{"compound": "β-ZrF4(100)", "system": "reaction ZrBr4* → Zr vacancy + ZrBr4(g) at a top Zr atom (originally bonded to 6 F), 1.54 nm² cell", "method": "RPBE//r²SCAN+rVV10", "remark": "not checked against measurements; a state may be metastable", "etch product desorption energy [eV]": -1.67}
{"compound": "GaF3(01-12) (5-fold-coordinated site)", "system": "reaction Ga(hfac)* + 2 F* → Ga vacancy + GaF2(hfac)(g) at a top Ga atom (originally bonded to 5 F), surface unit cell of 2.01 nm²", "method": "rev-vdW-DF2//r²SCAN+rVV10", "remark": "not checked against measurements", "etch product desorption energy [eV]": 3.65}
{"compound": "InF3(01-12)", "system": "reaction In(acac)3* → In vacancy + In(acac)3(g) at a top In atom (originally bonded to 6 F), 1.17 nm² cell", "method": "rev-vdW-DF2//r²SCAN+rVV10", "remark": "not checked against measurements; a state may be metastable; crowded by its periodic images", "etch product desorption energy [eV]": 2.17}
{"compound": "amorphous Al2O3 with 7.2 F/nm²", "system": "reaction Al(C2H5)2* + F* → Al vacancy + AlF(C2H5)2(g) at a top Al atom (originally bonded to 2 O and 2 F), surface unit cell of 1.11 nm²", "method": "ωB97M-V//r²SCAN+rVV10", "remark": "not checked against measurements; a state may be metastable; one patch of a glass that a learned potential made; the surface is metastable, as it has a lower form", "etch product desorption energy [eV]": 2.77}
{"compound": "NiCl2(10-14)", "system": "reaction Ni(dmpe)* + 2 Cl* → Ni vacancy + NiCl2(dmpe)(g) (dmpe = 1,2-bis(dimethylphosphino)ethane) at a top Ni atom (originally bonded to 5 Cl), 1.44 nm² cell", "method": "RPBE//r²SCAN+rVV10", "remark": "not checked against measurements; another spin state is close in energy", "etch product desorption energy [eV]": 0.06}
{"compound": "chlorinated monoclinic HfO2(-111), with 9.2 Cl per nm²", "system": "reaction Hf(NH3)* + 4 Cl* → Hf vacancy + HfCl4(NH3)(g) at a top Hf atom (originally bonded to 4 O and 3 Cl), 1.31 nm² cell", "method": "HSE06-D3(BJ)//r²SCAN+rVV10", "remark": "not checked against measurements; includes the strain of a crowded layer; may include a rearrangement of the surface", "etch product desorption energy [eV]": 2.20}
{"compound": "(0001) LaF3 surface", "system": "reaction La(HCOO)3* → La vacancy + La(HCOO)3(g) at a top La atom (originally bonded to 9 F), surface unit cell of 1.33 nm²", "method": "r²SCAN+rVV10", "remark": "not checked against measurements", "etch product desorption energy [eV]": 6.28}
{"compound": "(10-14) CoCl2 surface", "system": "reaction Co(NH3)* + 2 Cl* → Co vacancy + CoCl2(NH3)(g) at a top Co atom (originally bonded to 5 Cl), surface unit cell of 1.49 nm²", "method": "HSE06-D3(BJ)//r²SCAN+rVV10", "remark": "not checked against measurements", "etch product desorption energy [eV]": 2.90}
{"compound": "(10-14) MgCl2 surface", "system": "reaction Mg(CH3CN)* + 2 Cl* → Mg vacancy + MgCl2(CH3CN)(g) at a top Mg atom (originally bonded to 5 Cl), surface unit cell of 1.56 nm²", "method": "r²SCAN+rVV10", "remark": "not checked against measurements", "etch product desorption energy [eV]": 3.16}
{"compound": "fluorine-passivated wurtzite ZnO(10-10) with 11.9 fluorine atoms per nm²", "system": "reaction Zn(N2H4)2* + 2 F* → Zn vacancy + ZnF2(N2H4)2(g) at a top Zn atom (originally bonded to 4 F and 1 O), surface unit cell of 1.34 nm²", "method": "ωB97M-V//r²SCAN+rVV10", "remark": "not checked against measurements; a state may be metastable; the surface is metastable, as it has a lower form", "etch product desorption energy [eV]": 3.59}
{"compound": "fluorinated β-Ga2O3(010), with 11.6 F per nm²", "system": "reaction Ga(acac)2* + F* → Ga vacancy + GaF(acac)2(g) at a top Ga atom (originally bonded to 3 F and 2 O), 1.37 nm² cell", "method": "r²SCAN+rVV10", "remark": "not checked against measurements; a state may be metastable; the surface is metastable, as it has a lower form", "etch product desorption energy [eV]": 5.15}
{"compound": "(010) YF3 surface", "system": "reaction Y(hfac)2* + F* → Y vacancy + YF(hfac)2(g) at a top Y atom (originally bonded to 8 F), surface unit cell of 1.66 nm²", "method": "HSE06-D3(BJ)//r²SCAN+rVV10", "remark": "not checked against measurements; a state may be metastable", "etch product desorption energy [eV]": 4.81}
{"compound": "α-AlF3(11-20)", "system": "reaction AlH* + 2 F* → Al vacancy + AlHF2(g) at a top Al atom (originally bonded to 5 F), 1.39 nm² cell", "method": "r²SCAN+rVV10", "remark": "not checked against measurements", "etch product desorption energy [eV]": 4.13}
{"compound": "amorphous HfOF2", "system": "reaction Hf* + 4 F* → Hf vacancy + HfF4(g) at a top Hf atom (originally bonded to 6 F), 1.39 nm² cell", "method": "ωB97M-V//r²SCAN+rVV10", "remark": "not checked against measurements; one site of one small amorphous model", "etch product desorption energy [eV]": 3.06}
{"compound": "(100)-oriented β-ZrF4 surface", "system": "reaction Zr(CF3COO)4* → Zr vacancy + Zr(CF3COO)4(g) at a top Zr atom (originally bonded to 6 F), surface unit cell of 1.54 nm²", "method": "RPBE//r²SCAN+rVV10", "remark": "not checked against measurements; a state may be metastable", "etch product desorption energy [eV]": -0.81}
{"compound": "(001) SnF4 surface", "system": "reaction Sn(py)* + 4 F* → Sn vacancy + SnF4(py)(g) (py = pyridine) at a top Sn atom (originally bonded to 6 F), surface unit cell of 1.65 nm²", "method": "HSE06-D3(BJ)//r²SCAN+rVV10", "remark": "not checked against measurements", "etch product desorption energy [eV]": 4.39}
{"compound": "fluorinated (-111) facet of m-ZrO2 carrying 18.0 F per square nanometre", "system": "reaction ZrH3* + F* → Zr vacancy + ZrH3F(g) at a top Zr atom (originally bonded to already come out onto the surface, 6.4 Å from its site, and has 6 F), for a reconstructed variant of the surface, lateral cell area 1.33 nm²", "method": "RPBE//r²SCAN+rVV10", "remark": "not checked against measurements; includes a rearrangement of the surface; the surface has many rebuilt forms, and lower ones may exist; the surface is metastable, as it has a lower form", "etch product desorption energy [eV]": 1.35}
{"compound": "(110) MgF2 surface", "system": "reaction Mg(NMe2)* + F* → Mg vacancy + MgF(NMe2)(g) at a top Mg atom (originally bonded to 5 F), surface unit cell of 1.58 nm²", "method": "HSE06-D3(BJ)//r²SCAN+rVV10", "remark": "not checked against measurements", "etch product desorption energy [eV]": 4.94}
{"compound": "bare NiO(100)", "system": "reaction Ni(OCH3)2* + 2 H* (on O) → Ni vacancy holding 2 H + Ni(OCH3)2(g) at a top Ni atom (originally bonded to 5 O), 1.38 nm² cell", "method": "ωB97M-V//r²SCAN+rVV10", "remark": "not checked against measurements; another spin state is close in energy", "etch product desorption energy [eV]": 3.08}
{"compound": "adsorbate-free In2O3(111) (bixbyite)", "system": "reaction InCl3(CO)2* + 3 H* (on O) → In vacancy holding 3 H + InCl3(CO)2(g) at a top In atom (originally bonded to 5 O), surface unit cell of 1.78 nm²", "method": "rev-vdW-DF2//r²SCAN+rVV10", "remark": "not checked against measurements; a state may be metastable", "etch product desorption energy [eV]": 2.03}
{"compound": "ScF3(100) (5-fold-coordinated site)", "system": "reaction Sc(Me2amd)3* → Sc vacancy + Sc(Me2amd)3(g) (Me2amd = N,N'-dimethylacetamidinate) at a top Sc atom (originally bonded to 5 F), surface unit cell of 1.62 nm²", "method": "ωB97M-V//r²SCAN+rVV10", "remark": "not checked against measurements; a state may be metastable; includes a rearrangement of the surface; the vacancy's form may be peculiar to r2SCAN+rVV10", "etch product desorption energy [eV]": 4.54}
{"compound": "NiF2(110)", "system": "reaction Ni* + 2 F* → Ni vacancy + NiF2(g) at a top Ni atom (originally bonded to 5 F), 1.20 nm² cell", "method": "HSE06-D3(BJ)//r²SCAN+rVV10", "remark": "not checked against measurements", "etch product desorption energy [eV]": 5.15}
{"compound": "bare MgO(100) surface", "system": "reaction MgCl2(NH3)* + 2 H* (on O) → Mg vacancy holding 2 H + MgCl2(NH3)(g) at a top Mg atom (originally bonded to 5 O), surface unit cell of 1.41 nm²", "method": "RPBE//r²SCAN+rVV10", "remark": "not checked against measurements; a state may be metastable", "etch product desorption energy [eV]": 1.43}
{"compound": "bare Cu2O(111) surface", "system": "reaction Cu(hfac)* + H* (on O) → Cu vacancy holding 1 H + Cu(hfac)(g) at a top Cu atom (originally bonded to 1 O), surface unit cell of 1.24 nm²", "method": "r²SCAN+rVV10", "remark": "not checked against measurements; its electronic state is in doubt", "etch product desorption energy [eV]": 3.24}
{"compound": "HfF4(100) with one added HfF4 unit", "system": "reaction Hf(C2H5)* + 3 F* → HfF3(C2H5)(g) at the added Hf atom (originally bonded to 6 F), 1.52 nm² cell", "method": "HSE06-D3(BJ)//r²SCAN+rVV10", "remark": "not checked against measurements", "etch product desorption energy [eV]": 1.69}
{"compound": "Ru(0001) + adatom", "system": "reaction Ru(acac)3* → Ru(acac)3(g) at the added Ru atom (originally bonded to 3 Ru), surface unit cell of 1.57 nm²", "method": "RPBE//r²SCAN+rVV10", "remark": "not checked against measurements; crowded by its periodic images; its electronic state is in doubt", "etch product desorption energy [eV]": -1.65}
{"compound": "Co(0001) with an adatom", "system": "reaction Co(CO)4* → Co(CO)4(g) at the added Co atom (originally bonded to 3 Co), 1.31 nm² cell", "method": "r²SCAN+rVV10", "remark": "not checked against measurements; a state may be metastable", "etch product desorption energy [eV]": 3.78}
{"compound": "δ-ZnCl2(100)", "system": "reaction Zn(acac)2* → Zn vacancy + Zn(acac)2(g) at a top Zn atom (originally bonded to 4 Cl), 1.82 nm² cell", "method": "HSE06-D3(BJ)//r²SCAN+rVV10", "remark": "not checked against measurements", "etch product desorption energy [eV]": 1.77}
{"compound": "ZnF2(110)", "system": "reaction Zn(hfac)2* → Zn vacancy + Zn(hfac)2(g) at a top Zn atom (originally bonded to 5 F), 1.65 nm² cell", "method": "HSE06-D3(BJ)//r²SCAN+rVV10", "remark": "not checked against measurements; a state may be metastable; a structure isn't fully relaxed", "etch product desorption energy [eV]": 1.89}